First-principles data

Calculations on a substrate-free HfO2 film with a thickness of 12 cation layers, cut parallel to the (011) plane of the polar Pca21 crystal (polarized along c, with OH⁻ and H⁺ bound to the positive and negative surfaces respectively, each at a coverage of 1 per 37 Å²) with PBEsol on r2SCAN+rVV10 geometries (remark: not checked against measurements) yield a surface energy (mean of both faces, relative to the crystal and free H2O at 0 K) of 1.15 J/m2, an energy relative to the bulk monoclinic (P21/c) phase and free H2O at 0 K of 282.1 meV per cation, an energy of the crystal that it was cut from relative to the bulk monoclinic (P21/c) phase of 60.0 meV per cation and an energy change from the bare film (per pair of charges put on the faces, taking up H2O, negative if favorable) of -3.918 eV.
With LDA on r2SCAN+rVV10 geometries, we obtain for a slab model of the antipolar orthorhombic Pbca Hf0.5Zr0.5O2 (201) surface (free-standing, 7 cation layers) (Miller indices referred to a 10.0 × 5.2 × 5.1 Å cell, alternating Hf and Zr planes, clean surface) (remark: not checked against measurements) a surface energy (mean of both faces) of 1.75 J/m2, an energy relative to the bulk monoclinic (P21/c) phase of 611.0 meV per cation, an energy of the crystal that it was cut from relative to the bulk monoclinic (P21/c) phase of 26.8 meV per cation and a magnitude of the difference between its faces' vacuum levels of 0.04 eV.